formula, functional, remark, result
"amorphous Zr-B-Ta-W (34 at.% B, 8 at.% Ta and 8 at.% W, balance Zr)", r2SCAN, a learned potential made the glass, dens. 7.948 g/cm^3; average coordination number Z 11.3; mean bond length ⟨d⟩ 2.836 Å; energy of formation ΔE_f -0.214 eV atom⁻¹
"amorphous Sb-Te-Si-Se (26 at.% Te, 24 at.% Si and 5 at.% Se, balance Sb)", r²SCAN+rVV10, a learned potential made the glass, dens. 5.183 g/cm^3; E-modulus 28.8 GPa; average coordination number Z 3.02; mean bond length ⟨d⟩ 2.695 Å; energy of formation ΔE_f 0.0661 eV atom⁻¹